With PET-OMat-S (machine-learned potential), we obtain for Pb3SiSe in P3m1 a lowest optical phonon at the zone centre (negative if imaginary) of 19.08 cm⁻¹.
With REBO (force field), we obtain for a sheet of MoS2 (+0.8% biaxial strain in its plane) a lowest optical phonon at the zone centre (negative if imaginary) of 282.1 cm⁻¹.
Calculations on CsLiTa2O6 in Fm-3m with DFT-PBEsol yield a lowest optical phonon at the zone centre (negative if imaginary) of -210.2 cm⁻¹ and a mean electronic relative permittivity of 5.865.
Calculations on GaYN2 in P3m1 with MACE-MPA-0 (machine-learned potential) yield a lowest optical phonon at the zone centre (negative if imaginary) of 122.3 cm⁻¹.
With MACE-MPA-0 (machine-learned potential), we obtain for MgPbSn2O6 in R3 a lowest optical phonon at the zone centre (negative if imaginary) of 90.14 cm⁻¹.
Calculations on BaMgHfTiO6 in F-43m with DFT-PBEsol yield a lowest optical phonon at the zone centre (negative if imaginary) of -244.9 cm⁻¹.
Calculations on Sc2Fe17C3 in R-3m with PET-OMat-S (machine-learned potential) yield a lowest optical phonon at the zone centre (negative if imaginary) of 115.6 cm⁻¹.
With MACE-MPA-0 (machine-learned potential), we obtain for MgLaLuO4 in I4mm a lowest optical phonon at the zone centre (negative if imaginary) of -124.9 cm⁻¹.
Calculations on Co5AgNi4 in P3m1 with PET-OMat-S (machine-learned potential) yield a lowest optical phonon at the zone centre (negative if imaginary) of 38.52 cm⁻¹.
With PET-OMat-S+D3(BJ) (machine-learned potential), we obtain for Hf2SSe3 in P3m1 a lowest optical phonon at the zone centre (negative if imaginary) of 25.74 cm⁻¹.
Calculations on Cd2HgZnSe4 in Cm with PET-OMat-S (machine-learned potential) yield a lowest optical phonon at the zone centre (negative if imaginary) of 26.03 cm⁻¹.
With PBE+D3(BJ), we obtain for ZrSSe in P3m1 a lowest optical phonon at the zone centre (negative if imaginary) of 116.6 cm⁻¹.
With MACE-MPA-0 (machine-learned potential), we obtain for Ag2TaNbO6 in P4/m a lowest optical phonon at the zone centre (negative if imaginary) of -159.5 cm⁻¹.
With PET-OMAD-S (machine-learned potential), we obtain for HfTi3 in P4/mmm (+2.25% shear deformation between [110] and [001]) a lowest optical phonon at the zone centre (negative if imaginary) of 99.55 cm⁻¹.
With DFT-PBE, we obtain for TaW in Cmmm a lowest optical phonon at the zone centre (negative if imaginary) of 135.9 cm⁻¹.
With RPBE, we obtain for Sn2STe in P4/mmm a lowest optical phonon at the zone centre (negative if imaginary) of -125.7 cm⁻¹.
With DFT-PBEsol, we obtain for wurtzite HgTe in P63mc (-0.75% biaxial strain in the (11-20) plane) a lowest optical phonon at the zone centre (negative if imaginary) of 16.35 cm⁻¹.
Calculations on Al2ScInN4 in P2/m with MACE-MPA-0 (machine-learned potential) yield a lowest optical phonon at the zone centre (negative if imaginary) of 127.8 cm⁻¹.
With SevenNet-0 (machine-learned potential), we obtain for HfNbTi2O8 in Pmmm a lowest optical phonon at the zone centre (negative if imaginary) of -68.35 cm⁻¹.
With DFT-PBEsol, we obtain for Si2N2O in Cmc21 (-3% biaxial strain in the (010) plane, other dimensions held) a lowest optical phonon at the zone centre (negative if imaginary) of 202.9 cm⁻¹.
With PET-OMat-S (machine-learned potential), we obtain for Hf2WMoN4 in C2/m a lowest optical phonon at the zone centre (negative if imaginary) of -154.8 cm⁻¹.
With DFT-PBEsol, we obtain for anti-K2NiF4-type Ca4As2O (uniaxially strained by +2% along [001], zero transverse strain) a lowest optical phonon at the zone centre (negative if imaginary) of 48.31 cm⁻¹.
Calculations on InGa3Se3S in P3m1 with PET-OMat-S+D3(BJ) (machine-learned potential) yield a lowest optical phonon at the zone centre (negative if imaginary) of 19.68 cm⁻¹.
With PET-OMat-S (machine-learned potential), we obtain for InGaPAs in P-4m2 (ε_biax = -2.4% in the (110) plane) a lowest optical phonon at the zone centre (negative if imaginary) of 53.57 cm⁻¹.
Calculations on hexagonal diamond Sn in P63/mmc with PET-MAD-S 1.6 (machine-learned potential) yield a lowest optical phonon at the zone centre (negative if imaginary) of 35.20 cm⁻¹.
Calculations on In2AlN2As in P3m1 with DFT-PBEsol yield a lowest optical phonon at the zone centre (negative if imaginary) of 24.81 cm⁻¹.
With MACE-MPA-0 (machine-learned potential), we obtain for δ-HAlO2 in Pmn21 a lowest optical phonon at the zone centre (negative if imaginary) of 275.3 cm⁻¹.
With PET-MAD-S 1.6 (machine-learned potential), we obtain for Ga5AsSb4 in R3m a lowest optical phonon at the zone centre (negative if imaginary) of 35.57 cm⁻¹.
Calculations on GeTiO4 in Cmmm with DFT-PBE yield a lowest optical phonon at the zone centre (negative if imaginary) of 66.49 cm⁻¹.
Calculations on rock salt silver monochloride in Fm-3m (uniaxially strained by -1.5% along [110]) with DFT-PBEsol yield a lowest optical phonon at the zone centre (negative if imaginary) of 114.3 cm⁻¹, a mean electronic relative permittivity of 5.478 and a long-wavelength refractive index (mean over directions) of 2.341. Experiment gives unstrained AgCl (Fm-3m) an electronic permittivity of 3.92 (298 K) and a refractive index of 2.01 (infrared window material).
With SevenNet-l3i5 (machine-learned potential), we obtain for Fe3Sb in Pm-3m a lowest optical phonon at the zone centre (negative if imaginary) of 61.07 cm⁻¹.
With rigid-ion Morse (force field), we obtain for MgZn3O4 in P3m1 a lowest optical phonon at the zone centre (negative if imaginary) of 78.32 cm⁻¹.